Calculated properties

With DFT-r2SCAN, we obtain for Ta6HfRu (Cmmm) a theoretical energy band gap of 0.00 eV.
Calculations on KPF6 (R-3) with v2-sregTM yield a theoretical energy band gap of 7.69 eV.